Calculated properties

r2SCAN+rVV10 run on Pt₃Te₂ (#155) finished: G = 39 GPa, E-modulus = 106 GPa
r2SCAN run on Mg2Co3AlS8 (R-3m) finished: G = 45 GPa, E-modulus = 118 GPa
r2SCAN run on BaPdAs (#198) finished: G = 20 GPa, E-modulus = 54 GPa
r2SCAN run on Pd₆Ag₂P (#225) finished: G = 27 GPa, E-modulus = 78 GPa
r2SCAN+rVV10 run on CuGa2Te4 (I-42m) finished: G = 17 GPa, E-modulus = 45 GPa
r2SCAN+U run on Co₂As₂O₅ (#2) finished: G = 28 GPa, E-modulus = 69 GPa
r2SCAN+U run on Li2NiMnTi2O8 (C2/m) finished: G = 71 GPa, E-modulus = 181 GPa
r2SCAN run on antiperovskite La₃SnN finished: G = 44 GPa, E-modulus = 111 GPa